DFT results

## butanal adsorbed on bare α-MoO3(010), coverage 0.77 per nm², intact
r2SCAN+rVV10 results
deformation energy of the surface: 0.08 eV
deformation energy of the adsorbate: 0.06 eV
interaction energy of the deformed adsorbate and surface: -0.66 eV
nonlocal dispersion term of the adsorption energy: -0.28 eV

## loss of one H atom from adsorbed SiH2 to the W(110) surface, leaving SiH* and H*
rev-vdW-DF2 results
remark: this method missed its lab check
activation barrier from the adsorbed reactant: 0.03 eV

## a free-standing (112) film of 8 cation layers cut from tetragonal (P42/nmc) ZrO2, indexed on a 3.6 × 3.6 × 5.2 Å cell, with 1 NH3 taken up on each face per 37 Å² cell
r2SCAN+rVV10 results
remark: not checked against measurements; it may have no barrier to the lower form; sensitive to the arrangement of H; only metastable
change from the bulk in the spacing between cation layers 1 and 2 (counted from the face with the higher vacuum level): -8.9 %
change from the bulk in the spacing between cation layers 2 and 3 (counted from the face with the higher vacuum level): 3.9 %
change from the bulk in the spacing between cation layers 3 and 4 (counted from the face with the higher vacuum level): -0.2 %
change from the bulk in the spacing between cation layers 4 and 5 (counted from the face with the higher vacuum level): -0.4 %
change from the bulk in the spacing between cation layers 5 and 6 (counted from the face with the higher vacuum level): 0.0 %
change from the bulk in the spacing between cation layers 6 and 7 (counted from the face with the higher vacuum level): 4.1 %

## neutral Be atom interacting with a neutral Mg atom in vacuum, lowest state found, E(AB) − E(A) − E(B)
scalar-relativistic Hartree-Fock results
remark: not checked against measurements
interaction energy (2 Å apart): 1.624 eV
interaction energy (2.2 Å apart): 0.771 eV
interaction energy (2.4 Å apart): 0.337 eV
interaction energy (2.6 Å apart): 0.147 eV

## Pt5AgSi (space group P4/mmm), r2SCAN structure
r2SCAN + Boltzmann transport with a constant mean free path results
remark: this method missed its lab check; the mean Hall coefficient's sign depends on the scattering that is assumed; may not be converged; the bands' parts of the mean Hall coefficient nearly cancel, so unequal scattering could change even its sign
ordinary weak-field Hall coefficient at 295 K (negative if electron-like) (field along a): 0.622 ×10⁻¹⁰ m³/C
ordinary weak-field Hall coefficient at 295 K (negative if electron-like) (field along c): 0.356 ×10⁻¹⁰ m³/C
ordinary weak-field Hall coefficient at 295 K (negative if electron-like) (averaged over directions): 0.534 ×10⁻¹⁰ m³/C

## hydrogen interstitial (H_i) in a-InGaZnO4 quenched at a rate of 270 K/ps, averaged over the O sites of 2 In + 1 Ga type
DFT-r2SCAN results
remark: a learned potential made the glass; not checked against measurements
energy relative to the average O site (charge +1): 0.00 eV

## junction of (111)-oriented fcc copper with (11-20)-oriented R-3m-phase CaSi2, from bottom to top, interface supercell of 12:1 surface cells, strain no more than 1.4%, close-packed rows 1° off those of the crystal before
RPBE results
remark: the same calculation in r2SCAN missed its lab check; an idealized interface
work of adhesion (between the lower Cu and the upper CaSi2): 1.35 J/m²

## regular Si atom (as a self-trapping site) near the interface of monoclinic HfO2(001) on amorphous SiO2, layer: amorphous SiO2, distance from interface 1: 0.6 Å, bonded atoms: 4 O
HISS results
remark: one site in one model; a metastable level in HSE06; the carrier is trapped on other atoms nearby; the same calculation in HSE06 missed its lab check
transition level above valence band of monoclinic HfO2 (+2/+1): 1.89 eV
transition level above valence band of monoclinic HfO2 (+1/0): 1.38 eV
transition level above valence band of monoclinic HfO2 (0/-1): 6.42 eV

## GaSb (gallium antimonide), interstitial hydrogen atom (H_i)
DD-RSH-CAM results
distance from the H atom to its nearest neighbour, Sb (charge +1): 1.78 Å
distance from the H atom to its nearest neighbour, Ga (charge -1): 1.65 Å

## InAl7N8 (indium aluminum nitride) (space group Cm), hafnium on the aluminum site (Hf_Al), ordered alloy, Wyckoff position 4b, coordinated by 4 N at an average distance of 1.89 Å
DFT-HSE06 results
remark: a lower state may be missing; this method missed its lab check on levels
zero phonon line (hole capture at charge 0): 4.38 eV
relaxation energy (hole capture at charge 0): 0.98 eV
mean phonon energy (hole capture at charge 0): 67 meV
lower bound on the Huang Rhys factor (hole capture at charge 0): 14.6
classical barrier to nonradiative capture (hole capture at charge 0): 2.97 eV
emission peak if radiative (hole capture at charge 0): 3.41 eV

## monoclinic HfO2, interstitial nitrogen atom (N_i), net spin moment: 0 μB for charge -1, 1 μB for charge -2
DD-r2SCAN results
remark: a lower electronic state was found; one charge is never the lowest (negative U); one vibration describes it poorly; the host also self-traps holes; such values missed their lab check
emission width at 0 K (hole capture at charge -2): 0.56 eV

## neutral O atom interacting with a neutral Rb atom in vacuum, lowest state found, E(AB) − E(A) − E(B)
scalar-relativistic LDA results
remark: not checked against measurements
interaction energy (1 Å apart): 41.48 eV
interaction energy (1.1 Å apart): 23.60 eV
interaction energy (1.2 Å apart): 13.17 eV
interaction energy (1.3 Å apart): 6.987 eV
interaction energy (1.4 Å apart): 3.179 eV
interaction energy (1.5 Å apart): 0.721 eV